Simulation summary

Calculations on a sheet of Ta2Pt2S6TeSe with LDA (remark: doubtful: it includes the strain energy of another functional's geometry) yield a mixing enthalpy ΔH_mix with respect to TaPtS3Se and TaPtS3Te in the same 2D structure of -1.271 meV per atom.